DFT results

crystal  case  method  remark  result
gas-phase reaction IrCp(chd) + NH3 → Ir(NH2)(chd) + CpH  chd: 1,3-cyclohexadiene  ωB97M-V//PBE0-D3(BJ)  not checked against measurements; the saddle lies below the separated products; the barrier from the reactants' complex may be much higher  one-step activation enthalpy at 298 K relative to the separated reactants 175.6 kJ mol⁻¹; single-step activation free energy from separated reactants at 298 K and 1 bar 221 kJ mol⁻¹; single-step activation free energy from separated reactants at 500 K and 1 bar 252 kJ mol⁻¹; single-step activation free energy from separated reactants at 700 K and 1 bar 283 kJ mol⁻¹
the reaction CH2N* → CH2* + N* on Ir(111)  -  rev-vdW-DF2  -  C–N distance in the transition state, breaking bond 1.99 angstrom; imaginary frequency of the transition state (magnitude, rigid slab) 497 cm⁻¹; net atomic Bader charges summed over the adsorbate in the transition state -0.66 e; change in forward activation energy on including zero-point energy -0.10 eV
gas-phase dissociation CH2=CMeCOOMe⁺ → CH3C(CH2)C(O)OCH2 + H⁺  parent molecule: methyl methacrylate  ωB97M-V//ωB97X-D3(BJ)  not checked against measurements; a structure keeps a stray imaginary mode  dissociation energy (T = 0 K) 8.23 eV
Pca2_1 ZrO<sub>2</sub>:(Y,Ge) with 6.25% Y and 3.12% Ge on the cation sublattice and 1.56% charge-compensating V_O on the O sublattice  stress-free, one quasi-random Zr29Y2GeO63 cell, single domain, axis 1 the long one and 3 along the polarization as counted from fluorite  LDA  not checked against measurements  piezoelectric coefficient d<sub>31</sub> -0.2 pm/V; piezoelectric coefficient d<sub>32</sub> -2.8 pm/V; piezoelectric coefficient d<sub>15</sub> 0.0 pm/V; piezoelectric coefficient d<sub>24</sub> 10.6 pm/V
the gas-phase dissociative ionization e⁻ + SiH(OH)2 → Si(OH)2 + H⁺ + 2 e⁻  -  ωB97M-V//ωB97X-D3(BJ)  not checked against measurements  0 K thermochemical threshold energy 15.01 eV
amorphous indium gallium zinc oxide with an atomic ratio of In:Ga:Zn = 1:3:6  O atom (bonded to 2 In and 2 Zn; 3.13 Å from the defect) at an O vacancy (charge +2; the missing O was bonded to 4 Zn; nearest metals Zn at 2.2 Å, Zn at 2.3 Å, Zn at 2.5 Å, Zn at 2.6 Å and Zn at 2.7 Å)  r²SCAN  not checked against measurements; a learned potential made the glass; without the cell's charged background, about 0.2 eV higher per unit of positive charge; with the core hole its sign may differ  O 1s binding energy shift in the initial-state approximation, relative to the O mean in the pristine film 0.08 eV; defect-induced initial-state shift in the O 1s binding energy of the same atom 0.09 eV
tetragonal Hf<sub>0.5</sub>Zr<sub>0.5</sub>O<sub>2</sub> (P42/nmc) whose cation sites are 3.12% La and 3.12% Gd and whose O sites are 1.56% vacant for charge compensation  stress-free, one quasi-random Hf15Zr15LaGdO63 cell  PBEsol  not checked against measurements; the tetragonal cell is distorted, and is tetragonal only on average; the cell is held, and may deform if free  one third of the trace of the optical dielectric tensor 5.29
single iodine atom substituted into the copper lattice 4.1 Å beneath the (111) face  -  rev-vdW-DF2  this method missed its lab check on pure metals  substitution energy ΔE<sub>sub</sub> (I source: HI gas minus 0.5 H<sub>2</sub>, Cu sink: solid Cu) 2.41 eV